According to PET-OMAD-S (machine-learned potential), Mo2YLaN6 (Pm) has a mean atomic volume of 15.9 Å³/atom.
At the PBEsol level, Sn2NiAuPd (P3m1) shows a heat of formation of -0.31 eV/atom.
At the HSE06 level, InAgYCa (F-43m) shows a N(E) within ~0.4 eV of EF of 0.407 states/eV per atom.
At the rVV10 level, Cr substituting for Mo (next to 6 Se) in NbMo3Se4Te4 (P3m1) (1 in 9) shows a substitution energy of 0.83 eV.
At the PET-OMat-S (machine-learned potential) level, a v_Ga[0] center in GaZr2N (R3m) (vs. pure elements, 28 atoms/cell) shows an E_f of 2.33 eV.
At the r2SCAN level, a Ge_Li center in ferroelectric TaLiO3 (substitution level 1/8) shows a unit-cell parameter a of 5.232 Å, a doped-site bond distance d_avg, averaged over the 6 nearest neighbours of 2.275 Å and a volumetric strain based on volume per atom of 3.562 %.
According to r2SCAN, the Cu8Cr (110) surface (I4/mmm) (10.8 Å thick) has a net spin moment of 0.46 μ_B/atom.
At the PBEsol level, a Sn_Ru center in B20 RuGe (substitution level 1/16) (remark: doubtful) shows a net spin magnetisation per cell of 0.498 μB and a maximum spin magnetic moment on a single atom of 0.060 μB.